Calculations on CoNiSi [F-43m, no. 216] with DFT-r2SCAN (remark: doubtful) yield an average volume per atom of 13 Å^3/atom.